First-principles data

With r2SCAN meta-GGA, we obtain for the Co vacancy adjacent to interstitial Cr in cobalt disilicide (Fm-3m) (in a hole beside the vacant site) (remark: not checked against measurements; it's magnetic in only some functionals) an E$_f$ − E$_f$(Cr_Co) of -0.85 eV, a formation energy relative to the most stable Cr site in the extreme Co-rich limit, where a native defect has zero formation energy of 1.53 eV, a formation energy relative to the most stable Cr site in the extreme Si-rich limit, where a native defect has zero formation energy of 0.59 eV and a formation energy relative to the most stable Cr site, at the midpoint of the chemical potential range of 1.06 eV.